DFT results

hexagonal La2O3 [P-3m1], Al on La's site next to Y on La's site, charge 0, atom: Al with 4 O at 1.79 to 1.81 Å and 1 Y at 3.22 Å, part of the defect by HSE06 ΔSCF on r2SCAN geometries (remark: such values missed their lab check, which had only other elements) → core-level Al 2p binding-energy shift (relative to Al on La's site at charge 0) -0.01 eV
the gas-phase dissociative electron attachment e⁻ + Cu(acac)(PMe3) → Cu(acac)⁻ + PMe3, acac: acetylacetonato by PBE0-D3(BJ)//ωB97X-D3(BJ) (remark: not checked against measurements) → thermochemical threshold energy at 0 K 1.46 eV
C-type yttrium oxide, Bi substitutional on Y, charge -3, spin 1/2, on the Y site with 6 O at a mean 2.28 Å, about C1 symmetry, nucleus: Bi with 2 O at 2.36 to 2.41 Å, part of the defect and with the most spin by r2SCAN on HSE06 geometries (remark: this charge is never the stable one) → net spin on the atom (in its Voronoi cell) 0.483 electrons
interstitial O near the interface of SiO2 on Si0.75Ge0.25(110) strained to Si, 0.6 Å into the Si0.75Ge0.25 from interface 1, bonded to 2 Si at charge 0 by TASK (remark: one site in one model; shallow levels aren't counted) → stable charge across the gap of Si0.75Ge0.25 0.00 e
interstitially incorporated W in amorphous Si4O5N2, charge 0, mean over cells' lowest sites by PBEsol on r2SCAN geometries (remark: not checked against measurements; a learned potential made the glass) → solution energy (against bulk W) 4.67 eV, solution energy (against a free W atom) -4.47 eV
reaction cyclo[C(CH3)(SiI3)CHCHCHCH]* → cyclo[C(CH3)(SiI2)CHCHCHCH]* + I* on Si-terminated HfSi(210) (axes b < c < a) by harmonic transition-state theory on RPBE//rev-vdW-DF2 (remark: the barrier may be too low, as DFT didn't follow the whole path; it probably has a faster way to split) → log10 of the backward rate constant in s⁻¹ (300 °C, per site at unit coverages) -1.9, log10 of the reaction probability per collision from the gas (300 °C) -5.8
OsAl [Pm-3m], Ir migration by the vacancy mechanism, on Os's site, paired with a vacancy of Os by optB86b-vdW on r2SCAN geometries (remark: not checked against measurements; an upper bound; activation energies built on it missed their lab check) → migration barrier (in all three dimensions) 2.91 eV, top of the highest hop in which the guest moves (above the lowest guest-vacancy pair) 2.84 eV
near-interface V_Si at the polar faces of 4H-SiC under nitrided SiO2, 0.6 Å into the 4H-SiC from interface 1, the Si face, (0001), of 4H-SiC against nitrided SiO2, at a site bonded to 3 C + 1 N, Fermi level at the VBM of 4H-SiC, against Si by DFT-r2SCAN (remark: one site in one model; not checked against measurements) → formation energy (charge -2) 10.59 eV, formation energy (charge -3) 13.19 eV, formation energy (charge -4) 16.13 eV
4H-silicon carbide, Al-Mg pair (Al_Si–Mg_Si), 4H polytype, charge 0, spin 3/2, on the hexagonal site of Si and the quasi-cubic site of Si, about Cs symmetry, nucleus: C with 3 Si at 1.86 Å and 1 Mg at 2.13 Å, 3.42 Å from the atom with the most spin, mean of 2 alike by PBEsol on HSE06 geometries → isotropic ¹³C hyperfine coupling a 7.44 MHz, axial ¹³C hyperfine coupling b (A∥ = a + 2b) 9.60 MHz, net spin on the atom (in its Voronoi cell) 0.329 electrons
aqueous reaction of H3PO4 with Si(NH2)2(OH)–NHSiH3 (a molecular model of silicon nitride) to cleave the Si–N linkage, 1 further explicit water, etchant at 1 mol/L, associative path by ωB97M-V/C-PCM//B3LYP-D4 (remark: this method missed its lab check) → Gibbs energy of the product complex relative to the separated reactants (25 °C) -39.6 kJ/mol
adsorbate-free TiC(100), ordered monolayer of the phosphonic acid C6H7O3P (R-PO(OH)2 → RPO3H* + ½ H2, R = phenyl), 4.29 molecules per nm², 2 per cell by r2SCAN+rVV10 on rev-vdW-DF2 geometries (remark: not checked against measurements) → reaction energy per molecule (from the uncoated surface and the gas, negative if favourable) -2.21 eV, work function of the uncoated surface 4.55 eV
sellaite (magnesium fluoride), Rh substitutional on Mg by DFT-HSE06 (remark: less sure for a partly filled d or f shell; the host's gap may be too narrow) → transition level above valence band (+1/0) 4.65 eV, transition level below conduction band (+1/0) 4.82 eV, transition level above valence band (0/-1) 6.68 eV, transition level below conduction band (0/-1) 2.78 eV
amorphous SiO2 surface at a coverage of 4.1 OH per nm², Si atom (in C2H8NSi; bonded to 2 H and N, and to O of the surface) of the adsorbed product of the step O-SiH2(NEt2)* → O-SiH2(NHEt)* + CH2=CH2 (earlier: SiH2(NEt2)2 binds at O-H and loses NEt2 as HNEt2), coverage 0.69 per nm² by HSE06 ΔSCF on r2SCAN+rVV10 geometries (remark: not checked against measurements; one small patch, and a learned potential made the glass; the surface is metastable, as it has a lower form; the product may have lower forms) → core-level Si 2p3/2 binding-energy shift (relative to Si bonded to 2 H and 2 N in gaseous SiH2(NEt2)2) 1.40 eV
carbon [Fd-3m, cubic], substitutional Hg atom, charge -1, spin 1/2, about C3v symmetry, nucleus: C with 3 C at 1.49 Å and 1 Hg at 1.96 Å, with the most spin by r2SCAN on HSE06 geometries (remark: in a test radical the isotropic part was over 25% off the all-electron value) → isotropic ¹³C hyperfine coupling a 95.7 MHz, axial ¹³C hyperfine coupling b (A∥ = a + 2b) 54.1 MHz
As vacancy near the heterointerface of In0.5Ga0.5P grown pseudomorphically on GaAs(001), 2.1 Å into the GaAs from interface 1, at a site bonded to 4 Ga by DFT-HSE06 (remark: one site in one model; a metastable level; the defect moves or rebonds away from this site; includes a wider rearrangement of the stack; not converged with the cell's size; this method missed its lab check) → vertical level above valence band of GaAs (charge -2 to -3) 1.28 eV, relaxation energy after the vertical transition (charge -2 to -3) 0.49 eV, vertical level above valence band of GaAs (charge -3 to -2) 0.58 eV, relaxation energy after the vertical transition (charge -3 to -2) 0.21 eV, mass-weighted displacement ΔQ between the charge states (-2/-3) 8.3 amu^½ Å
trinickel silicide [Pm-3m, cubic], Mg diffusing by the vacancy mechanism, on Ni's site, paired with a vacancy of Ni by optB86b-vdW on r2SCAN geometries (remark: not checked against measurements; an upper bound; activation energies built on it missed their lab check) → migration barrier (in all three dimensions) 1.10 eV, top of the highest hop in which the guest moves (above the lowest guest-vacancy pair) 0.31 eV
theta-alumina, missing Al atom, on the Al site with 4 O neighbours at a mean 1.77 Å, net spin 2 μB at charge -1 and 1 μB at charge -2, in a metastable form at charge -2 by HISS → mass-weighted displacement ΔQ between the charge states (-1/-2) 1.58 amu^½ Å, largest displacement of an atom between the charge states (-1/-2) 0.16 Å
V_N + 2H defect close to the interface of Si3N4 on the polar faces of Al0.25Ga0.75N, 1.2 Å into the amorphous Si3N4 from interface 1, the metal face, (0001), of Al0.25Ga0.75N against Si3N4 by HISS (remark: one site in one model; shallow levels aren't counted; the defect moves or rebonds away from this site) → stable charge with the Fermi level at the VBM of Al0.25Ga0.75N 3 e, stable charge with the Fermi level at the CBM of Al0.25Ga0.75N -1 e
Al-substituted polar orthorhombic Hf0.25Zr0.75O2 with Al on 6.25% of cation sites and 1.56% of the O sites vacant to compensate it, stress-free, one quasi-random Zr23Hf7Al2O63 cell, uniform polarization reversal with the polar and spacer layers swapping roles by r2SCAN+rVV10 (remark: not checked against measurements) → switching barrier 32.7 meV per formula unit, energy of the reversed state relative to the start, with the dopants left in place 25.2 meV per formula unit, spontaneous polarization (half the charge switched along c) 40.0 μC/cm²
reaction MoO2(acac)2* → MoO2(CH3C(O)CHC(CH2)O)(acac)* + H* on Mo(321) precovered with 5.4 CH3 per nm², 1.67 nm² cell, acac: acetylacetonate by RPBE//rev-vdW-DF2 (remark: a stray imaginary mode, so a lower structure may lie near; the layer rearranges into a higher form than its reference, and a lower one may exist; the search may have missed a lower arrangement of the layer) → energy of the transition state relative to the gas-phase reactant 0.65 eV
wurtzite ZnO with S on 8.33% of the anion sites, stress-free, Zn48O44S4 cell by DFT-r2SCAN (remark: not checked against measurements) → static permittivity perpendicular to c (at fixed strain) 9.03, static permittivity along c (at fixed strain) 9.99
baddeleyite-type hafnium oxide, Al-Y pair (Al_Hf–Y_Hf), charge -1, spin 1/2, about C1 symmetry, nucleus: Hf with 7 O at 2.03 to 2.28 Å, 3.71 Å from the atom with the most spin by DFT-HSE06 (remark: this charge is never the stable one; the isotropic part lacks core polarization) → isotropic ¹⁷⁷Hf hyperfine coupling a -4.49 MHz, axial ¹⁷⁷Hf hyperfine coupling b (A∥ = a + 2b) 1.00 MHz
ligand redistribution ZrHCl3(g) + BH3(g) → ZrH2Cl2(g) + BH2Cl(g) by collision-limit rate theory on PW6B95-D3(BJ)//ωB97X-D3(BJ) (remark: not checked against measurements; no saddle was found, and the real rate may be far lower; the pair may be trapped as a complex) → log10 of an upper bound on the rate constant in cm³ molecule⁻¹ s⁻¹ (100 °C, high-pressure limit) -24.1, log10 of an upper bound on the rate constant in cm³ molecule⁻¹ s⁻¹ (200 °C, high-pressure limit) -20.7, log10 of an upper bound on the rate constant in cm³ molecule⁻¹ s⁻¹ (300 °C, high-pressure limit) -18.5, log10 of an upper bound on the rate constant in cm³ molecule⁻¹ s⁻¹ (400 °C, high-pressure limit) -16.9
Si(100)-(2×1), with one NH2 and one H on each dimer, and every NH2 on the same side of the row, band of the wag of NH2 bonded to Si (the lower in wavenumber of 2 such; one mode per cell) at the reacting site after the step N-H* + SiMe3(NMe2) → N-SiMe3* + HNMe2, 1.2 nm² cell by DFT-PBEsol (remark: not checked against measurements; the product may have lower forms; rough, from few k-points) → infrared intensity (per cell, summed over both in-plane directions) 430 km/mol